DFT results

## Li-Cd compound LiCd [P4/mmm, #123]
rSCAN results
remark: doubtful: the cell and its end members may not have kept one structure
enthalpy of mixing ΔH_mix with respect to pure Fm3̄m lithium and Fm3̄m cadmium: -262.1 meV/atom